Computed values

a-Ta2O5 (4.7 OH/nm²), tetrakis(dimethylamido)hafnium adsorbed on a full inhibitor layer of acetic acid (bound by AcOH + OH* → C2H3O2* + H2O; 3.9 per nm²), 1.27 nm² supercell
functional: transition-state theory on r2SCAN+rVV10
remark: not checked against measurements; one patch of a glass that a learned potential made; the slab has a lower form; with estimated vibrations
common logarithm of k_des in s⁻¹ for the molecularly adsorbed species leaving intact at 150 °C: 12.8

bare W(110) surface, bis(ethylbenzene)molybdenum adsorbed on a full inhibitor layer of pyridine (bound by pyridine → C5H4N* + ½ H2; 4.7 per nm²), 1.48 nm² supercell
functional: transition-state theory on rev-vdW-DF2//r2SCAN+rVV10
remark: not checked against measurements; a structure isn't fully relaxed; with estimated vibrations
common logarithm of k_des in s⁻¹ for the molecularly adsorbed species leaving intact at 150 °C: 12.0

NH2/NH-terminated amorphous Si3N4 (4.3 NH2/nm², 4.3 NH/nm²), HfCl4 adsorbed on a full inhibitor layer of benzenethiol (bound by PhSH + NH2* → C6H5S* + NH3; 3.4 per nm²), 1.16 nm² supercell
functional: transition-state theory on HSE06-D3(BJ)//r2SCAN+rVV10
remark: not checked against measurements; one patch of a glass that a learned potential made; the slab has a lower form; with estimated vibrations
common logarithm of k_des in s⁻¹ for the molecularly adsorbed species leaving intact at 150 °C: 11.0
common logarithm of k_des in s⁻¹ for the molecularly adsorbed species leaving intact at 250 °C: 12.1
common logarithm of k_des in s⁻¹ for the molecularly adsorbed species leaving intact at 350 °C: 12.8

bare Ru(0001) surface, HfCl4 adsorbed on a full inhibitor layer of (dimethylamino)trimethylsilane (bound by SiMe3(NMe2) → SiC5H14N* + ½ H2; 1.9 per nm²), 1.57 nm² supercell
functional: transition-state theory on optB88-vdW//r2SCAN+rVV10
remark: not checked against measurements; it binds more strongly between the inhibitors; rates may be too high at low temperature; with estimated vibrations
common logarithm of k_des in s⁻¹ for the molecularly adsorbed species leaving intact at 150 °C: 11.7
common logarithm of k_des in s⁻¹ for the molecularly adsorbed species leaving intact at 250 °C: 12.6

bare Cu(111) surface, TaCl5 adsorbed on a full inhibitor layer of aniline (bound by aniline → C6H6N* + ½ H2; 5.4 per nm²), 1.48 nm² supercell
functional: transition-state theory on optB88-vdW//r2SCAN+rVV10
remark: not checked against measurements; with estimated vibrations
common logarithm of k_des in s⁻¹ for the molecularly adsorbed species leaving intact at 250 °C: 13.0

hydroxylated monoclinic ZrO2 (-111) surface with a bridging OH density of 4.5 nm⁻², tetrakis(dimethylamido)hafnium adsorbed on a full inhibitor layer of butylphosphonic acid (bound by BuPO3H2 + OH* → PC4H10O3* + H2O; 4.5 per nm²), 1.33 nm² supercell
functional: transition-state theory on HSE06-D3(BJ)//r2SCAN+rVV10
remark: not checked against measurements; the reference layer relaxed to a lower form; with estimated vibrations
common logarithm of k_des in s⁻¹ for the molecularly adsorbed species leaving intact at 150 °C: 11.6

a-Al2O3 (7.2 OH/nm²), MoCl5 adsorbed on a full inhibitor layer of CF3COOH (bound by CF3COOH + OH* → C2O2F3* + H2O; 3.6 per nm²), 1.11 nm² supercell
functional: transition-state theory on r2SCAN+rVV10
remark: not checked against measurements; one patch of a glass that a learned potential made; the slab has a lower form; with estimated vibrations
common logarithm of k_des in s⁻¹ for the molecularly adsorbed species leaving intact at 250 °C: 12.0

amorphous SiO2 with 4.1 OH per nm², tetrakis(ethylmethylamido)hafnium adsorbed on a full inhibitor layer of (dimethylamino)trimethylsilane (bound by SiMe3(NMe2) + H* → SiC3H9* + C2H7N; 2.8 per nm²), less one molecule per cell,, 1.45 nm² cell
functional: transition-state theory on HSE06-D3(BJ)//r2SCAN+rVV10
remark: not checked against measurements; one patch of a glass that a learned potential made; the slab has a lower form; with estimated vibrations
common logarithm of k_des in s⁻¹ for the molecularly adsorbed species leaving intact at 150 °C: 10.8
common logarithm of k_des in s⁻¹ for the molecularly adsorbed species leaving intact at 250 °C: 12.6

a-HfO2 (6.7 OH/nm²), tetrakis(dimethylamido)hafnium adsorbed on a full inhibitor layer of acetylacetone (enol) (bound by Hacac + OH* → C5H7O2* + H2O; 3.3 per nm²), 1.19 nm² supercell
functional: transition-state theory on optB88-vdW//r2SCAN+rVV10
remark: not checked against measurements; one patch of a glass that a learned potential made; with estimated vibrations
common logarithm of k_des in s⁻¹ for the molecularly adsorbed species leaving intact at 150 °C: 8.5
common logarithm of k_des in s⁻¹ for the molecularly adsorbed species leaving intact at 250 °C: 10.5
common logarithm of k_des in s⁻¹ for the molecularly adsorbed species leaving intact at 350 °C: 11.9

Si(100)-(2×1):H with one H per dimer atom, (dimethylamino)trimethylsilane adsorbed, 1.18 nm² supercell
functional: transition-state theory on HSE06-D3(BJ)//r2SCAN+rVV10
remark: not checked against measurements
common logarithm of k_des in s⁻¹ for the molecularly adsorbed species leaving intact at 150 °C: 11.6
common logarithm of k_des in s⁻¹ for the molecularly adsorbed species leaving intact at 250 °C: 12.6

amorphous InGaZnO4 with 6.9 OH per nm², tricarbonyl(trimethylenemethane)ruthenium adsorbed on a full inhibitor layer of butanethiol (bound by BuSH + OH* → C4H9S* + H2O; 5.2 per nm²), 1.16 nm² cell
functional: transition-state theory on r2SCAN+rVV10
remark: not checked against measurements; one patch of a glass that a learned potential made; the slab has a lower form; with estimated vibrations
common logarithm of k_des in s⁻¹ for the molecularly adsorbed species leaving intact at 150 °C: 12.4

hydrogen-passivated Si0.5Ge0.5(100)-(2×1) surface with a single H on every dimer atom, methylsilane adsorbed, 1.22 nm² supercell
functional: transition-state theory on ωB97M-V//r2SCAN+rVV10
remark: not checked against measurements; one random arrangement of the alloy
common logarithm of k_des in s⁻¹ for the molecularly adsorbed species leaving intact at 150 °C: 12.1
common logarithm of k_des in s⁻¹ for the molecularly adsorbed species leaving intact at 250 °C: 12.7
common logarithm of k_des in s⁻¹ for the molecularly adsorbed species leaving intact at 350 °C: 13.0

bare (100) face of TiN, tricarbonyl(trimethylenemethane)ruthenium adsorbed on a full inhibitor layer of acetic acid (bound by AcOH → C2H3O2* + ½ H2; 5.6 per nm²), 1.78 nm² supercell
functional: transition-state theory on optB88-vdW//r2SCAN+rVV10
remark: not checked against measurements; with estimated vibrations
common logarithm of k_des in s⁻¹ for the molecularly adsorbed species leaving intact at 150 °C: 11.6
common logarithm of k_des in s⁻¹ for the molecularly adsorbed species leaving intact at 250 °C: 12.8

a-TiO2 (4.1 OH/nm²), H2 adsorbed on a full inhibitor layer of acetylacetone (enol) (bound by Hacac + OH* → C5H7O2* + H2O; 2.0 per nm²), 1.46 nm² supercell
functional: transition-state theory on rev-vdW-DF2//r2SCAN+rVV10
remark: r2SCAN+rVV10 missed its lab check on layers' densities and losses; one patch of a glass that a learned potential made
common logarithm of k_des in s⁻¹ for the molecularly adsorbed species leaving intact at 450 °C: 13.1

bare Mo(110) surface, Mo(CO)6 adsorbed on a full inhibitor layer of 1-hexyne (bound by BuCCH → C6H9* + ½ H2; 5.9 per nm²), less one molecule per cell,, 1.54 nm² supercell
functional: transition-state theory on r2SCAN+rVV10
remark: not checked against measurements; with estimated vibrations
common logarithm of k_des in s⁻¹ for the molecularly adsorbed species leaving intact at 150 °C: 12.4

clean (001) surface of C54-type TiSi2, tricarbonyl(trimethylenemethane)ruthenium adsorbed on a full inhibitor layer of pyridine (bound by pyridine → C5H4N* + H*; 3.8 per nm²), 1.57 nm² supercell
functional: transition-state theory on rev-vdW-DF2//r2SCAN+rVV10
remark: not checked against measurements; the slab has a lower form; with estimated vibrations
common logarithm of k_des in s⁻¹ for the molecularly adsorbed species leaving intact at 150 °C: 12.0